Computed values

At the harmonic transition-state theory on RPBE//rev-vdW-DF2 level, the *Si(CH3)2(OC(CH3)(CHC(CH3)(O))) → *acac + *Si(CH3)2 step on cobalt (0001) (acac: acetylacetonate) shows a log10 of the forward rate constant in s⁻¹ (200 °C) of 5.4, a log10 of the forward rate constant in s⁻¹ (300 °C) of 6.8, a log10 of the forward rate constant in s⁻¹ (400 °C) of 7.8 and a log10 of the backward rate constant in s⁻¹ (300 °C, per site at unit coverages) of 5.8. At the scalar-relativistic PBE0 level, the zirconium–cadmium neutral-atom pair in isolation (lowest-energy state found, with respect to the isolated atoms) (remark: not checked against measurements) shows an interaction energy (0.3 Å apart) of 11266.4 eV, an interaction energy (0.35 Å apart) of 7737.7 eV, an interaction energy (0.4 Å apart) of 5369.1 eV, an interaction energy (0.45 Å apart) of 3799.0 eV, an interaction energy (0.5 Å apart) of 2780.6 eV and an interaction energy (0.6 Å apart) of 1597.8 eV. According to CCSD(T)//ωB97X-D3(BJ), the gas-phase ion-pair formation e⁻ + SiMe2(NMe2)2 → SiMe2(NMe2)⁺ + NMe2⁻ + e⁻ (remark: not checked against measurements) has a thermochemical threshold energy at 0 K of 9.08 eV. According to r2SCAN-D4//ωB97X-D3(BJ), the gas-phase ion-pair formation e⁻ + MoSF3 → MoF3⁺ + S⁻ + e⁻ (remark: not checked against measurements) has a thermochemical threshold energy at 0 K of 11.40 eV. According to r2SCAN+rVV10, the etch step (*O)SiF3 + CHF3(g) → *OCHF2 + SiF4(g) (CHF3 breaking the last Si-O back bond; once the site has reacted with 1 HF) on amorphous SiO2 surface with 4.1 fluorine atoms per square nanometer (at the Si atom initially coordinated to three F at 1.56, 1.57 and 1.57 Å and one O at 1.61 Å, breaking the 1.61 Å bond, 1.45 nm² supercell) (remark: one edge is a state of the slab's back; one patch of a glass that a learned potential made; one site of one small amorphous model; the surface is metastable, as it has a lower form) has a highest occupied level of the slab (before the step, relative to vacuum) of -8.87 eV, a lowest unoccupied level of the slab (before the step, relative to vacuum) of -2.41 eV and a highest occupied level of the slab (after the step, with any gaseous product gone, relative to vacuum) of -8.96 eV. At the LAK on r2SCAN geometries level, a Ga atom (bonded to 4 O; 3.63 Å from the defect) at an O vacancy (charge +2; the missing O was bonded to 2 In and 1 Ga; nearest metals Ga at 2.0 Å, In at 2.0 Å, In at 2.9 Å, In at 3.4 Å and Ga at 3.5 Å) in amorphous In-Ga-Zn oxide (In:Ga:Zn = 1:2:1) (remark: such values missed their lab check; a learned potential made the glass; includes a lasting rearrangement of the glass) shows a quadrupole coupling C_Q of ⁷¹Ga of 13.7 MHz. At the r2SCAN on HSE06 geometries level, the v_Al–C_Al complex in α-Al2O3 [R-3c] (charge +1, spin 3/2, about C1 symmetry, nucleus: O with 4 Al at 1.86 to 2.04 Å, 6.26 Å from the atom with the most spin) (remark: a state with opposed spins is lower; the ground state is unsure; in a test radical the isotropic part was over 25% off the all-electron value) shows an isotropic ¹⁷O hyperfine coupling a of -10.4 MHz and an axial ¹⁷O hyperfine coupling b (A∥ = a + 2b) of -8.07 MHz. At the ωB97X-D3(BJ) level, gaseous GaCl2(NC4H8) (name: dichloro(pyrrolidino)gallium) shows a Ga-Cl distance (center to ligand) of 2.124 Å, a Ga-N distance of 1.787 Å, a Cl-Ga-Cl angle of 119 degrees and a Cl-Ga-N angle of 121 degrees. At the r2SCAN+rVV10 level, pyrrole adsorbed on bare Cu(111) (coverage 1.14 per nm², intact) shows a shortest bond from adsorbate C to surface Cu of 2.50 Å and a largest change in C-C bond length on adsorption of 0.013 Å. According to r2SCAN+rVV10, SiMe2(NMe2)2 adsorbed on diamond(100)-(2×1), with one H on each dimer atom (molecular adsorption, coverage 0.99 nm⁻²) (remark: not checked against measurements) has an adsorption energy (negative if bound) of -0.52 eV. According to PBEsol on rescaled r2SCAN geometries, a freestanding (100) thin film (t = 1.1 nm) of Mo [Im-3m] (7 atomic planes, ordered array of 10.1 F adatoms per nm² on the upper surface, at 300 K, current flow in the [001] direction) (remark: not checked against measurements; for the clean film: functionals differ widely on its moments) has a ratio to the clean film's ballistic conductance (along the same crystal direction) of 0.855. At the PW6B95-D3(BJ)//ωB97X-D3(BJ) level, the gas-phase oxidative addition Rh(C2H4)2(acac) + SiH4 → RhH(C2H4)2(SiH3)(acac) (acac: acetylacetonate) (remark: the same calculation in ωB97M-V missed its lab check on transition metals' reaction enthalpies) shows a reaction enthalpy at 298 K of 4.2 kJ/mol.